{"compound": "vanadium dioxide", "system": "film, in (100) orientation,, ~9 Å thick, outermost O replaced by S", "method": "AM05", "net magnetic moment μ [μB per atom]": 0.32}